Computed values

Formula & Space group & Functional & Result \\
\hline
Sc$_3$NiAl$_2$C & No. 227 & r2SCAN & electric field gradient V$_{zz}$ at Sc -4.83 ×10²¹ V/m²; (V$_{xx}$ − V$_{yy}$)/V$_{zz}$ at the Sc site 0.48; magnitude of the Sc quadrupole coupling constant 25.7 MHz; highest ν$_{NQR}$(Sc) 5.37 MHz; electric field gradient V$_{zz}$ at Ni 2.02 ×10²¹ V/m²; (V$_{xx}$ − V$_{yy}$)/V$_{zz}$ at the Ni site 0.00 \\
TaCoAs & Pnma & r2SCAN & electric field gradient V$_{zz}$ at Ta -9.33 ×10²¹ V/m²; (V$_{xx}$ − V$_{yy}$)/V$_{zz}$ at the Ta site 0.80; magnitude of the Ta quadrupole coupling constant 715 MHz; highest ν$_{NQR}$(Ta) 143 MHz; electric field gradient V$_{zz}$ at Co 1.64 ×10²¹ V/m²; (V$_{xx}$ − V$_{yy}$)/V$_{zz}$ at the Co site 0.17 \\